Calculated properties

Crystal, Space group, observed, Theory, Result
Y6NiZn5, Cmmm, -, r²SCAN, permittivity at 633 nm (ε1) 2.6; permittivity at 633 nm (ε2) 15
Mg2RhAl4Ge2, I4/mmm, -, r²SCAN, bulk modulus 87 GPa
NiRh2Pt6, C2/m, -, r²SCAN, nearest neighbours (Ni–Pt) 2.64 Å; nearest neighbours (Rh–Pt) 2.67 Å
In5Sn, C2/m, -, r²SCAN, states at the Fermi level 0.43 per eV per atom
Li2VCl4, Cmmm, -, HSE, sizes of the largest moments within atomic spheres (V) 2.49 μB
Sc2Mg2Rh, I4/mmm, -, r²SCAN, mean Bader charge (Sc) 1.34 e; mean Bader charge (Mg) -0.23 e; mean Bader charge (Rh) -2.22 e
Hf4Fe2Al5, P2/m, -, r²SCAN, nearest neighbours (Fe–Fe) 2.52 Å; nearest neighbours (Hf–Fe) 2.55 Å; nearest neighbours (Fe–Al) 2.60 Å; nearest neighbours (Al–Al) 2.71 Å
KLi4Pd3F12, Im-3, -, r²SCAN, plasma frequency 0.45 eV; rms Fermi velocity 0.35 ×10⁵ m/s; resistivity times mean free path 109 ×10⁻¹⁶ Ω m²; spin polarisation of current -100 %
SrLaAg2, Fm-3m, -, r²SCAN, "electrons per atom (filled shells, La 5d) 2.6; band centre from the Fermi level (filled shells, La 5d) -1.53 eV; electrons per atom (filled shells, La 4f) 0.1; band centre from the Fermi level (filled shells, La 4f) -1.66 eV; electrons per atom (filled shells, Ag 4d) 9.8; band centre from the Fermi level (filled shells, Ag 4d) -5.01 eV"
Na4Bi3InS8, R-3m, -, r²SCAN, field gradient Vzz (Bi) 3.27 ×10²¹ V/m²; field gradient's asymmetry (Bi) 0.37; quadrupole coupling size (Bi) 33.3 MHz; highest NQR line (Bi) 5.49 MHz; field gradient Vzz (In) 0.69 ×10²¹ V/m²; field gradient's asymmetry (In) 0.00
Mg3Pd3Au2, Pmmm, -, r²SCAN, nearest neighbours (Mg–Pd) 2.67 Å; nearest neighbours (Mg–Au) 2.80 Å
Rh5PdAl6, Immm, -, r²SCAN, unscreened plasma energy of free electrons 4.54 eV; least unscreened plasma energy over polarisations 4.26 eV; lowest plasmon 19.73 eV; plasmonic quality −ε1/ε2 at 633 nm 0.16; sunlight absorbed by an opaque piece 44 %; daylight through a 10 nm film 39 %
Li2BaHfS4, I-42m, -, HSE, calculated band gap 3.87 eV
CuAu2F8, P21/c, -, r²SCAN+U, magnetisation 0.077 T
AgCuCl6, P-1, -, r²SCAN+rVV10 shifted to the HSE06 gap, refractive index at long wavelengths 2.23; electronic permittivity 4.97; birefringence at long wavelengths 1.140; birefringence at 589 nm 1.916; onset of direct absorption at 1 per μm 1.67 eV; calculated onset above band gap 0.05 eV
alpha-YPS, -, "Y2Si2O7 (γ, P21/c): bulk modulus 112 GPa (ceramic)", r²SCAN, bulk modulus 137 GPa